{"compound": "Sb2Si3S9", "space_group": "P6_3/m, No. 176", "method": "PET-MAD-S 1.6 (machine-learned potential)", "Hill-averaged shear modulus G_H [GPa]": 12.88, "VRH Young's modulus [GPa]": 31.21, "elastic stiffness constant C11 [GPa]": 50.12, "elastic stiffness constant C12 [GPa]": 11.88, "elastic stiffness constant C13 [GPa]": 9.64, "elastic stiffness constant C33 [GPa]": 18.65}
{"compound": "(100) Hf2TiNbN4 surface", "space_group": "I-4m2, No. 119", "system": "d_slab = 11.0 Å", "method": "hybrid DFT (HSE06)", "computed electronic band gap [eV]": 0.00}
{"compound": "Hf4Pt4AlInSb2", "space_group": "I-4, No. 82", "method": "PET-OMat-S (machine-learned potential)", "B_0 [GPa]": 138}
{"compound": "Mn4Pt2CuAg", "space_group": "C222", "method": "DFT (r2SCAN)", "remark": "not the ground state", "density of states within about 0.4 eV of the Fermi energy [states/eV per atom]": 0.414, "electron spin polarization in an energy window around E_F [%]": -33.46, "Hill-averaged shear modulus G_H [GPa]": 45.05, "VRH Young's modulus [GPa]": 121.3, "maximum site-projected spin moment [Bohr magnetons]": 4.167, "mixing energy relative to Mn2PtCu and Mn2PtAg in the I-4m2 structure [meV per atom]": 10.93}
{"compound": "YIr3AlB", "space_group": "P6_3/mmc, No. 194", "method": "BEEF-vdW", "formation energy per atom [eV per atom]": -0.56}
{"compound": "SrMoF6", "space_group": "I4/m", "system": "(110) surface, 8.7 Å film", "method": "AM05", "remark": "doubtful: the average over energy may be far from the value at the Fermi level itself, and can even change the other way", "density of states within about 0.2 eV of the Fermi energy [states/eV per atom]": 0.814}
{"compound": "MgMnO2", "space_group": "C2/m, No. 12", "method": "hybrid DFT (HSE06)", "computed maximum gap around the Fermi energy [eV]": 3.539, "computed HOMO-LUMO gap [eV]": 3.539, "maximum site-projected spin moment [Bohr magnetons]": 4.420}
{"compound": "LaY2Cu", "space_group": "P4/mmm, No. 123", "method": "MACE-MPA-0 (machine-learned potential)", "Hill-averaged shear modulus G_H [GPa]": 26.59, "VRH Young's modulus [GPa]": 66.95, "elastic stiffness constant C11 [GPa]": 87.96, "elastic stiffness constant C12 [GPa]": 27.72, "elastic stiffness constant C13 [GPa]": 29.65, "elastic stiffness constant C33 [GPa]": 68.98}